r2SCAN predicts that Ni3B in P21/m has an interband imaginary permittivity ε″ at 3 eV of 11 and an interband imaginary permittivity ε″ at 5 eV of 6.8.

r2SCAN+rVV10 gives Cs2ReBr6 in #225 a ΔHf of -1.28 eV per atom.

r2SCAN+rVV10 predicts that Tl3Sc2CrTe6 in C2/m has a Cr 3d-band center vs. EF (occupied states) of -2.63 eV, a number of 5s electrons per tellurium atom in filled states of 1.7, a Te 5s-band center vs. EF (occupied states) of -11.40 eV, a number of 5p electrons per tellurium atom in filled states of 4.6 and a Te 5p-band center vs. EF (occupied states) of -2.88 eV.

r2SCAN predicts that Hf3FeCo8 in #160 (remark: metallic, and in good metals electrons carry most of the heat) has a B/G of 2.37, a longitudinal wave velocity of 5.08 km/s, a transverse speed of sound of 2.64 km/s, a Debye velocity of 2.95 km/s, a Debye temperature (ΘD) of 373 K and a lower limit of lattice thermal conductivity of 1.0 W m-1 K-1.

r2SCAN predicts that VIrGe in P-6m2 has a magnetization M of 0.00 Bohr magnetons per atom.

r2SCAN predicts that Hf2CuAs3 in P-4m2 has a mean ε2 over 800–2500 nm (interband only, no Drude term) of 24.

r2SCAN gives Sc2CrFeSi2C in #8 (remark: metallic, and in good metals electrons carry most of the heat) a B/G of 1.75, a longitudinal wave velocity of 7.42 km/s, a transverse speed of sound of 4.22 km/s, a Debye velocity of 4.69 km/s, a Debye temperature (ΘD) of 578 K and a lower limit of lattice thermal conductivity of 1.5 W m-1 K-1.

r2SCAN predicts that Mg3Rh3Ga2B in #189 has a compression modulus of 129 GPa.